First-principles data

Formula, Method, Remark, Distance to the nearest Rh atom (at its lowest site) [Å], Height above the clean surface's outermost atom (at its lowest site) [Å], Bader charge (at its lowest site) [e], Magnitude of its Hirshfeld spin moment (at its lowest site) [μB]
Rh self-adatom on Rh(111) with 25 at.% Mg in the outermost layer, DFT-PBEsol, the added element's arrangement is assumed, 2.47, 1.55, -0.18, 0.00